DFT results

Task: estimate the DFT (r2SCAN) result for an O vacancy in a stack of orthorhombic Hf0.5Zr0.5O2 between W(001) electrodes (1.9 Å from the electrode's outer plane at interface 2, at a site bonded to 1 W + 2 Zr, 7.5×10¹³ per cm²) (remark: one site in one model).
Answer: defect-induced gain in Bader electrons of the electrode 0.56 and minimum W–Zr separation across the vacancy 3.02 Å

Q: What does r²SCAN+rVV10//rev-vdW-DF2 give for the surface step SiHOC(CH3)(CHC(CH3)(O))* → SiOC(CH3)(CHC(CH3)(O))* + H* on the Mo(111) surface (remark: not checked against measurements)?
A: The reaction energy at infinite separation of the adsorbed species is -0.25 eV.

Task: estimate the RPBE on rescaled rev-vdW-DF2 geometries result for inward hopping of N at the Cu (100) facet (1.7 N atoms/nm², from its most stable site on the surface to that up to 2.15 Å deep).
Answer: overall classical barrier height (ZPE excluded) 1.81 eV

Task: estimate the r²SCAN+rVV10 result for bis(ethylcyclopentadienyl)ruthenium adsorbed on a full inhibitor layer of butylphosphonic acid (bound by BuPO3H2 + OH* → PC4H10O3* + H2O; 4.5 per nm²), less one molecule per cell, on hydroxylated m-ZrO2(-111) with 4.5 bridging OH/nm² (1.33 nm² cell) (remark: the reference layer relaxed to a lower form).
Answer: shortest H···H distance between the molecule and an inhibitor 2.05 Å, z(Ru, precursor) − z(top heavy atom, undisturbed layer) 0.6 Å and total Bader charge of the adsorbed molecule 0.02 e

Task: estimate the LAK on r²SCAN geometries result for bulk SiGe (F-43m) in which 0.926% of the germanium sites are occupied by bismuth (impurity density 2.2×10²⁰ cm⁻³) (ordered alloy, periodic array of neutral dopants, at the undoped r2SCAN lattice, no spin-orbit coupling) (remark: the same calculation in HSE06 missed its lab check).
Answer: rigid-band conductivity effective mass of the pure host at the same free-electron density 0.319 m_0 and unscreened Drude plasma frequency of the pure host with equivalent rigid-band electron doping 0.968 eV

Q: What does B2GP-PLYP-D3(BJ)//ωB97X-D3(BJ) give for the gas-phase dissociative ionization e⁻ + Ta(GeH3)Cl4 → TaCl4⁺ + GeH3 + 2 e⁻ (remark: not checked against measurements)?
A: The thermochemical threshold at 0 K is 9.06 eV.

Q: What does transition-state theory on RPBE//r²SCAN+rVV10 give for the reaction H2O(g) → OH* + H* (dissociative adsorption; OH goes to the Ga rest atom and H to the Ga adatom) at an adatom and the nearest rest atom (bare Ga and bare Ga) on clean GaN(0001)-(2×2) with Ga adatoms (1.05 nm² cell) (remark: r2SCAN+rVV10 missed its lab check on barriers)?
A: The log10 of the rate in s⁻¹ per unoccupied site for gas-phase reactant at 1 Torr crossing the barrier at 900 °C is 2.5, the log10 of the rate in s⁻¹ per unoccupied site for gas-phase reactant at 1 Torr crossing the barrier at 1100 °C is 2.6, the log10 of the rate constant in s⁻¹ from the adsorbed state at 700 °C is 10.1, the log10 of the rate constant in s⁻¹ from the adsorbed state at 900 °C is 10.6 and the log10 of the rate constant in s⁻¹ from the adsorbed state at 1100 °C is 11.0.

Task: estimate the B2GP-PLYP-D3(BJ)//ωB97X-D3(BJ) result for the gas-phase dissociative electron attachment e⁻ + InMe(NiPr2) → InMe⁻ + NiPr2 (remark: not checked against measurements).
Answer: thermochemical threshold at 0 K 0.97 eV

Q: What does r²SCAN+rVV10 give for a free-standing (100) film of 3 cation layers cut from β (C2/m) Ga2O3 (indexed on a 12.2 × 3.0 × 5.8 Å cell, bare) (remark: not checked against measurements)?
A: The average metal–oxygen bond distance for O bonded to 3 cations on the side with the lower vacuum level is 1.95 Å and the mean net Bader charge of O with 3 nearest-neighbor cations at the face with the lower E_vac is -1.27 e.

Task: estimate the ωB97M-V/SMD//B3LYP-D4 with no outer waters and a literature proton hydration energy result for the acid dissociation [VO2(H3PO4)(H2O)3]⁺ ⇌ [VO2(H2PO4)(H2O)3] + H⁺ in water (ligand, in any protonation state: phosphate) (remark: this method missed its lab check; the method's mean absolute error on like measurements is 4.1 log units).
Answer: acid ionization constant (pK_a) at 25 °C -6.2 and ΔG° of reaction at 25 °C -35.3 kJ/mol

Task: estimate the transition-state theory on r²SCAN+rVV10 result for the reaction O-H* + MoO2Cl2 → O-MoO2Cl* + HCl at a full inhibitor layer of benzotriazole (bound by benzotriazole + OH* → C6H4N3* + H2O; 2.1 per nm²) on non-crystalline SiO2 with 4.1 surface OH groups per square nanometer (1.45 nm² cell, gas at 10 Pa) (remark: not checked against measurements; one patch of a glass that a learned potential made; the slab has a lower form; with estimated vibrations).
Answer: log10 of the first-order rate constant for desorption of the gaseous product in s⁻¹ at 400 °C 11.9 and log10 of the reactive sticking probability at 400 °C -5.9

Task: estimate the r²SCAN+rVV10 result for P21/c ZrO2 with 6.25% of the cations replaced by Ga, charge-balanced by O vacancies at 1.56% site concentration (clamped to the polar phase's (001) plane at -2% biaxial strain, in its own lowest orientation, one quasi-random Zr30Ga2O63 cell).
Answer: average Born effective charge of Ga 3.52 e, average Born effective charge of Zr 5.28 e and average Born effective charge of O -2.62 e

Q: What does r²SCAN+rVV10//rev-vdW-DF2 give for adsorbed SiH3SiHSiH3 on the Mo–Si-terminated t-MoSi2(110) surface (t = tetragonal) (remark: the same calculation in rev-vdW-DF2 missed its lab check; an adsorbate has partly split; some starts fell apart, so it may be short-lived)?
A: The E_f (vs. SiH4(g), H2(g)) is -3.10 eV.

Q: What does DFT (r2SCAN) give for an interstitial H defect in the near-interface region of model 2 of the SiO2/Si(001) stack (0.1 Å into the Si from interface 2, bonded to 2 Si at charge +1, bonded to 1 Si at charge -1) (remark: one site in one model; shallow levels aren't counted)?
A: The equilibrium trap charge state with EF at Ev of Si is 1 e and the charge state of lowest formation energy at the Si conduction band minimum is 0.00 e.

Task: estimate the r²SCAN+rVV10//rev-vdW-DF2 result for Ru(tmm) adsorbed on Al-terminated RuAl(100) precovered with 1.9 tmm per nm² (1.07 nm² cell, tmm: trimethylenemethane) (remark: the same calculation in rev-vdW-DF2 missed its lab check on clean surfaces).
Answer: formation energy E_f with respect to solid ruthenium and gaseous CH4 and H2 4.45 eV and adsorption energy difference from the bare surface (positive if weaker) -0.08 eV

Task: estimate the RPBE result for a single Ru adatom on W(110) with 0.25 ML In substituted into the top layer (remark: not checked against measurements; the added element's arrangement is assumed).
Answer: activation energy for adatom hopping along the easiest direction 1.700 eV and Ea for exchange with a surface atom 1.870 eV